Computed values

Compound; Method; Remark; Result
Zn diffusion along the (11-21)[1-100] symmetric tilt grain boundary in hcp Ru; r²SCAN; this method missed its lab check; "E(substitutional Zn) − E(most stable Zn state there) 0.00 eV; energy difference between the substitutional Zn–vacancy pair on Ru sites and the most stable state of Zn there 1.77 eV"
Zn solute diffusion in the bcc Mo lattice; r²SCAN; this method missed its lab check; "E(substitutional Zn) − E(most stable Zn state there) 0.00 eV; energy difference between the substitutional Zn–vacancy pair on Mo sites and the most stable state of Zn there 2.88 eV"